[r2SCAN] InPd7 in I4/mmm, No. 139, -4.5% uniaxial strain along [001]: density of states within about 0.2 eV of the Fermi level = 1.195 states/eV per atom, uniaxial stress, positive in tension = -2.461 GPa
[r2SCAN] CuLi7 in Fm-3m, No. 225: density of states within about 0.2 eV of the Fermi level = 0.407 states/eV per atom
[r2SCAN] AlNi2Ti3 in P4/mmm, No. 123: density of states within about 0.2 eV of the Fermi level = 1.026 states/eV per atom, shear modulus (Hill average) = 47.96 GPa, Young's modulus (Hill average) = 129.5 GPa, elastic constant C11 = 185.6 GPa, elastic constant C12 = 122.6 GPa, elastic constant C13 = 118.3 GPa
[LDA] ReMoTiS6 in P3m1, No. 156: density of states within about 0.2 eV of the Fermi level = 0.513 states/eV per atom, largest spin moment on one atom = 0.000 μB
[MS2] GaIrCr in P3m1, No. 156: density of states within about 0.2 eV of the Fermi level = 0.605 states/eV per atom, spin polarisation near the Fermi level = 82.53 %, largest spin moment on one atom = 3.080 μB
[r2SCAN] Al3Co4Ge in Pmmm, No. 47: density of states within about 0.2 eV of the Fermi level = 0.373 states/eV per atom, spin polarisation near the Fermi level = 53.93 %, largest spin moment on one atom = 0.631 μB
[r2SCAN] V2Sc in P6/mmm, No. 191: density of states within about 0.2 eV of the Fermi level = 0.809 states/eV per atom, mean Fermi velocity = 3.193 10⁵ m/s
[TM] Al3N2As in I-4m2, No. 119, -0.75% biaxial strain in the (001) plane: density of states within about 0.2 eV of the Fermi level = 0.101 states/eV per atom, energy relative to the unstrained cell = 0.434 meV/atom, mean in-plane stress, positive in tension = -0.486 GPa
[HSE06] WCr6Si in Pm-3, No. 200: density of states within about 0.2 eV of the Fermi level = 0.402 states/eV per atom, shear modulus (Hill average) = 112.1 GPa, Young's modulus (Hill average) = 296.9 GPa, elastic constant C11 = 541.0 GPa, elastic constant C12 = 151.4 GPa, elastic constant C44 = 76.12 GPa
[r2SCAN] InPd3Mg4 in P4/mmm, No. 123, -1.2% uniaxial strain along [001]: density of states within about 0.2 eV of the Fermi level = 0.322 states/eV per atom
[MS0] SbTeO in I4/mmm, No. 139: density of states within about 0.2 eV of the Fermi level = 0.168 states/eV per atom
[MS2] Cr4ScC4 in I4/m, No. 87, at 2 GPa: density of states within about 0.2 eV of the Fermi level = 0.744 states/eV per atom